Compound	Space group	Case	Theory	Remark	Smallest-magnitude principal value of the ¹⁷⁷Hf hyperfine tensor [MHz]	Intermediate-magnitude principal value of the ¹⁷⁷Hf hyperfine tensor [MHz]	Hafnium-177 hyperfine interaction tensor eigenvalue farthest from zero [MHz]
monoclinic HfO2	P21/c	Ru_Hf center, charge -1, spin 1/2, about C1 symmetry, nucleus: Hf with 7 O at 2.04 to 2.24 Å, 3.15 Å from the atom with the most spin	HSE06	hardly checked against measurements for such a metal; the isotropic part lacks core polarization	16.5	17.2	18.4
hafnium zirconium oxide HfZrO4	Pc	H_i-C_O complex, polar orthorhombic phase, Hf and Zr in alternate (001) planes, charge 0, spin 1/2, on the O site with 2 Hf and 1 Zr at a mean 2.11 Å, about C1 symmetry, nucleus: Hf with 6 O at 2.07 to 2.23 Å, 1 C at 2.15 Å and 1 H at 2.54 Å, 2.15 Å from the atom with the most spin	HSE06	this charge is never the stable one; the isotropic part lacks core polarization	-21.7	-25.5	-26.2
HfSiO4	I41/amd	B on Si's site, charge +1, spin 1, about C2v symmetry, nucleus: Hf with 8 O at 2.11 to 2.28 Å, 3.99 Å from the atom with the most spin	HSE06	a lower, rearranged state exists; the isotropic part lacks core polarization	-3.94	-5.40	-5.48